{"formula": "Y2Hf5O13", "sg": "P1, No. 1", "xc": "PBE", "ρ_calc [g/cc]": 8.78, "E_compound − E_competing phases [meV per atom]": 13, "cohesive energy per atom [eV atom⁻¹]": 7.55}
{"formula": "Li13Sb3Te2", "sg": "I4/mmm, No. 139", "xc": "PBEsol", "ρ_calc [g/cc]": 3.47}
{"formula": "Sr3CrO5", "sg": "I4/mcm, No. 140", "xc": "PBE", "ρ_calc [g/cc]": 4.80, "E_compound − E_competing phases [meV per atom]": 22, "cohesive energy per atom [eV atom⁻¹]": 5.27}
{"formula": "CuNiO(SO4)", "sg": "C2/c, No. 15", "xc": "r2SCAN+U", "ρ_calc [g/cc]": 4.47, "E_compound − E_competing phases [meV per atom]": 77}
{"formula": "CrI2 (chromous iodide)", "sg": "Pnnm, No. 58", "xc": "r2SCAN+U+rVV10", "ρ_calc [g/cc]": 5.01, "expt.": "CrI2 (phase not stated): density 5.196 g/cm³"}
{"formula": "VPoCl6", "sg": "R3, No. 146", "xc": "r2SCAN+U", "ρ_calc [g/cc]": 3.42, "E_compound − E_competing phases [meV per atom]": 7}
{"formula": "Sr3CaMg2As4", "sg": "Cm, No. 8", "xc": "r2SCAN+rVV10", "ρ_calc [g/cc]": 3.94, "E_compound − E_competing phases [meV per atom]": 5, "cohesive energy per atom [eV atom⁻¹]": 3.68}
{"formula": "NiBe", "sg": "Pm-3m", "xc": "r²SCAN", "ρ_calc [g/cc]": 6.48, "cohesive energy per atom [eV atom⁻¹]": 4.69, "Fermi-level density of states [per eV per atom]": 0.45, "expt.": "density 6.252 g/cm³ (X-ray density)"}
{"formula": "AuCu3-type LaPd3", "xc": "PBE", "ρ_calc [g/cc]": 10.05, "E_compound − E_competing phases [meV per atom]": -64, "cohesive energy per atom [eV atom⁻¹]": 4.64, "Fermi-level density of states [per eV per atom]": 0.25}
{"formula": "Yb2Ta2WGe4", "sg": "P21/c, No. 14", "xc": "r²SCAN", "ρ_calc [g/cc]": 12.14, "cohesive energy per atom [eV atom⁻¹]": 5.34, "Fermi-level density of states [per eV per atom]": 0.813}
{"formula": "TaGe2 (tantalum digermanide)", "sg": "P6222, No. 180", "xc": "PBE", "ρ_calc [g/cc]": 11.01, "E_compound − E_competing phases [meV per atom]": -34, "cohesive energy per atom [eV atom⁻¹]": 5.42, "Fermi-level density of states [per eV per atom]": 0.41, "expt.": "density 11.392 g/cm³ (CrSi2 type, X-ray density)"}
{"formula": "LuZr2Ga3", "sg": "Cmcm", "xc": "r²SCAN", "ρ_calc [g/cc]": 7.81, "E_compound − E_competing phases [meV per atom]": 22, "cohesive energy per atom [eV atom⁻¹]": 4.73, "Fermi-level density of states [per eV per atom]": 0.53}
{"formula": "TaVSi", "sg": "P-62m, No. 189", "xc": "r²SCAN", "ρ_calc [g/cc]": 9.81, "E_compound − E_competing phases [meV per atom]": -18, "cohesive energy per atom [eV atom⁻¹]": 6.39, "Fermi-level density of states [per eV per atom]": 0.24}
{"formula": "LaIrSb", "sg": "Pnma, No. 62", "xc": "r²SCAN", "ρ_calc [g/cc]": 10.73, "E_compound − E_competing phases [meV per atom]": 42, "cohesive energy per atom [eV atom⁻¹]": 5.52, "Fermi-level density of states [per eV per atom]": 0.57}
{"formula": "ZrCuSiP", "sg": "P4/nmm, No. 129", "xc": "r²SCAN", "ρ_calc [g/cc]": 5.83, "E_compound − E_competing phases [meV per atom]": 14, "cohesive energy per atom [eV atom⁻¹]": 5.20, "Fermi-level density of states [per eV per atom]": 0.14}
{"formula": "Gd6C3Cl5", "sg": "C2/m, No. 12", "xc": "PBE", "ρ_calc [g/cc]": 6.10, "cohesive energy per atom [eV atom⁻¹]": 5.18, "Fermi-level density of states [per eV per atom]": 0.20}
{"formula": "RbAuTe", "sg": "Pmma, No. 51", "xc": "r2SCAN+rVV10", "ρ_calc [g/cc]": 6.37, "E_compound − E_competing phases [meV per atom]": -55, "cohesive energy per atom [eV atom⁻¹]": 3.10}
{"formula": "Ga(OH)F2", "sg": "Pna21, No. 33", "xc": "PBE", "ρ_calc [g/cc]": 3.87, "cohesive energy per atom [eV atom⁻¹]": 4.06}
{"formula": "spinel cadmium thiochromite", "sg": "Fd-3m, No. 227", "xc": "PBE", "ρ_calc [g/cc]": 4.18, "E_compound − E_competing phases [meV per atom]": -8, "cohesive energy per atom [eV atom⁻¹]": 3.75, "expt.": "density 4.259 g/cm³ (spinel, theoretical density of fully dense material)"}
{"formula": "Tl2PtCl6 (thallous chloroplatinate)", "sg": "Fm-3m, No. 225", "xc": "r²SCAN", "ρ_calc [g/cc]": 5.68, "E_compound − E_competing phases [meV per atom]": -117, "cohesive energy per atom [eV atom⁻¹]": 2.95, "expt.": "density 5.76 g/cm³ (290 K)"}
{"formula": "BaMg5P4", "sg": "P-3m1", "xc": "r²SCAN", "ρ_calc [g/cc]": 2.86, "E_compound − E_competing phases [meV per atom]": 31, "cohesive energy per atom [eV atom⁻¹]": 3.36}
{"formula": "Rb2LiVF6", "sg": "Fm-3m", "xc": "r2SCAN+U", "ρ_calc [g/cc]": 4.13, "E_compound − E_competing phases [meV per atom]": -13}
{"formula": "TiWC2", "sg": "R-3m", "xc": "PBE", "ρ_calc [g/cc]": 10.34, "E_compound − E_competing phases [meV per atom]": 64, "cohesive energy per atom [eV atom⁻¹]": 7.77, "Fermi-level density of states [per eV per atom]": 0.31}
{"formula": "Ti2RuZn", "sg": "Fm-3m, No. 225", "xc": "r²SCAN", "ρ_calc [g/cc]": 7.32, "E_compound − E_competing phases [meV per atom]": 123, "cohesive energy per atom [eV atom⁻¹]": 4.70, "Fermi-level density of states [per eV per atom]": 0.68}
{"formula": "CeThAsP", "sg": "I41md, No. 109", "xc": "r²SCAN", "ρ_calc [g/cc]": 7.45, "E_compound − E_competing phases [meV per atom]": 21, "cohesive energy per atom [eV atom⁻¹]": 5.77, "Fermi-level density of states [per eV per atom]": 0.54}
{"formula": "Rb3CuCl5", "sg": "C2/c, No. 15", "xc": "r²SCAN", "ρ_calc [g/cc]": 3.02, "E_compound − E_competing phases [meV per atom]": 51, "cohesive energy per atom [eV atom⁻¹]": 3.12}
{"formula": "LaCu3Rh4O12", "sg": "Im-3, No. 204", "xc": "r²SCAN", "ρ_calc [g/cc]": 7.50, "E_compound − E_competing phases [meV per atom]": -12, "cohesive energy per atom [eV atom⁻¹]": 4.84}
{"formula": "GdReO4Br2", "sg": "Cmcm", "xc": "r2SCAN+rVV10", "ρ_calc [g/cc]": 4.29, "E_compound − E_competing phases [meV per atom]": 119, "cohesive energy per atom [eV atom⁻¹]": 5.36}
{"formula": "Li4Cd5Bi5", "sg": "R3m, No. 160", "xc": "r2SCAN+rVV10", "ρ_calc [g/cc]": 6.98, "E_compound − E_competing phases [meV per atom]": 31, "cohesive energy per atom [eV atom⁻¹]": 2.09, "Fermi-level density of states [per eV per atom]": 0.20}
{"formula": "PbLuO2F", "sg": "Pnma", "xc": "r2SCAN+rVV10", "ρ_calc [g/cc]": 9.06, "E_compound − E_competing phases [meV per atom]": 40, "cohesive energy per atom [eV atom⁻¹]": 5.84}
{"formula": "BaLaFe7", "sg": "R-3m, No. 166", "xc": "r²SCAN", "ρ_calc [g/cc]": 7.17, "E_compound − E_competing phases [meV per atom]": 360, "cohesive energy per atom [eV atom⁻¹]": 3.93, "Fermi-level density of states [per eV per atom]": 0.77}
{"formula": "tetragonal spinel cupric chromite", "xc": "r²SCAN", "ρ_calc [g/cc]": 5.47, "cohesive energy per atom [eV atom⁻¹]": 5.13, "expt.": "density 5.4 g/cm³ (tetragonal spinel)"}